Calculated properties

Within DFT (r2SCAN), zinc azide (space group No. 5) is found to have a B/G of 2.62, a longitudinal speed of sound of 3.50 km s⁻¹, a transverse sound velocity of 1.76 km s⁻¹, an average elastic wave velocity vm of 1.97 km s⁻¹, a TD of 243 K and a glass limit of κ_lat of 0.67 W/(m K).

Within DFT (r2SCAN), TaAlGe (space group No. 43) (remark: metallic, and in good metals electrons carry most of the heat) is found to have a B/G of 1.57, a longitudinal speed of sound of 5.51 km s⁻¹, a transverse sound velocity of 3.23 km s⁻¹, an average elastic wave velocity vm of 3.58 km s⁻¹, a TD of 423 K and a glass limit of κ_lat of 1.0 W/(m K).

Within DFT (r2SCAN), iridium tetrafluoride (space group No. 43) is found to have a B/G of 2.27, a longitudinal speed of sound of 3.10 km s⁻¹, a transverse sound velocity of 1.63 km s⁻¹, an average elastic wave velocity vm of 1.83 km s⁻¹, a TD of 233 K and a glass limit of κ_lat of 0.65 W/(m K).

Ca6Au5Ga (space group No. 71) was studied in DFT (r2SCAN) (remark: metallic, and in good metals electrons carry most of the heat), where its B/G equals 2.29, its longitudinal speed of sound equals 3.35 km s⁻¹, its transverse sound velocity equals 1.76 km s⁻¹, its average elastic wave velocity vm equals 1.97 km s⁻¹, its TD equals 204 K and its glass limit of κ_lat equals 0.46 W/(m K).

Mg4Sb2O (space group I4/mmm) was studied in DFT (r2SCAN), where its B/G equals 1.82, its longitudinal speed of sound equals 5.20 km s⁻¹, its transverse sound velocity equals 2.93 km s⁻¹, its average elastic wave velocity vm equals 3.26 km s⁻¹, its TD equals 362 K and its glass limit of κ_lat equals 0.86 W/(m K).

Mo2CrGa (space group No. 40) was studied in DFT (r2SCAN) (remark: metallic, and in good metals electrons carry most of the heat), where its B/G equals 1.64, its longitudinal speed of sound equals 6.14 km s⁻¹, its transverse sound velocity equals 3.56 km s⁻¹, its average elastic wave velocity vm equals 3.95 km s⁻¹, its TD equals 484 K and its glass limit of κ_lat equals 1.3 W/(m K).

Within DFT (r2SCAN), Ba5In5O12 (space group P-1) (remark: metallic, and in good metals electrons carry most of the heat) is found to have a B/G of 2.44, a longitudinal speed of sound of 4.89 km s⁻¹, a transverse sound velocity of 2.52 km s⁻¹, an average elastic wave velocity vm of 2.82 km s⁻¹, a TD of 327 K and a glass limit of κ_lat of 0.84 W/(m K).

Pd5InAl4 (space group No. 123) was studied in DFT (r2SCAN) (remark: metallic, and in good metals electrons carry most of the heat), where its B/G equals 2.95, its longitudinal speed of sound equals 5.23 km s⁻¹, its transverse sound velocity equals 2.53 km s⁻¹, its average elastic wave velocity vm equals 2.84 km s⁻¹, its TD equals 344 K and its glass limit of κ_lat equals 0.95 W/(m K).

Ni2IrSb6 (space group No. 162) was studied in DFT (r2SCAN) (remark: metallic, and in good metals electrons carry most of the heat), where its B/G equals 1.53, its longitudinal speed of sound equals 4.76 km s⁻¹, its transverse sound velocity equals 2.81 km s⁻¹, its average elastic wave velocity vm equals 3.11 km s⁻¹, its TD equals 333 K and its glass limit of κ_lat equals 0.75 W/(m K).

PdCrO4 (space group No. 65) was studied in DFT (r2SCAN), where its B/G equals 2.54, its longitudinal speed of sound equals 7.84 km s⁻¹, its transverse sound velocity equals 3.98 km s⁻¹, its average elastic wave velocity vm equals 4.46 km s⁻¹, its TD equals 617 K and its glass limit of κ_lat equals 1.9 W/(m K).

Within DFT (r2SCAN), Sc6VTe2 (space group No. 189) (remark: metallic, and in good metals electrons carry most of the heat) is found to have a B/G of 1.62, a longitudinal speed of sound of 5.02 km s⁻¹, a transverse sound velocity of 2.92 km s⁻¹, an average elastic wave velocity vm of 3.24 km s⁻¹, a TD of 340 K and a glass limit of κ_lat of 0.75 W/(m K).

Within DFT (r2SCAN), KYP2O7 (space group P21/c) is found to have a B/G of 1.50, a longitudinal speed of sound of 4.72 km s⁻¹, a transverse sound velocity of 2.80 km s⁻¹, an average elastic wave velocity vm of 3.11 km s⁻¹, a TD of 370 K and a glass limit of κ_lat of 0.92 W/(m K).

Within DFT (r2SCAN), Ba3NdRu2O9 (space group No. 176) is found to have a B/G of 2.73, a longitudinal speed of sound of 5.28 km s⁻¹, a transverse sound velocity of 2.62 km s⁻¹, an average elastic wave velocity vm of 2.94 km s⁻¹, a TD of 353 K and a glass limit of κ_lat of 0.95 W/(m K).

Within DFT (r2SCAN), RhAuSn4 (space group No. 123) (remark: metallic, and in good metals electrons carry most of the heat) is found to have a B/G of 3.85, a longitudinal speed of sound of 3.65 km s⁻¹, a transverse sound velocity of 1.60 km s⁻¹, an average elastic wave velocity vm of 1.81 km s⁻¹, a TD of 189 K and a glass limit of κ_lat of 0.47 W/(m K).

Within DFT (r2SCAN), CaCu2GeS4 (space group No. 121) is found to have a B/G of 3.87, a longitudinal speed of sound of 4.80 km s⁻¹, a transverse sound velocity of 2.11 km s⁻¹, an average elastic wave velocity vm of 2.38 km s⁻¹, a TD of 259 K and a glass limit of κ_lat of 0.67 W/(m K).

Within r²SCAN+rVV10, SrPb2Sb2 (space group No. 166) is found to have a B/G of 1.63, a longitudinal speed of sound of 2.95 km s⁻¹, a transverse sound velocity of 1.71 km s⁻¹, an average elastic wave velocity vm of 1.90 km s⁻¹, a TD of 174 K and a glass limit of κ_lat of 0.33 W/(m K).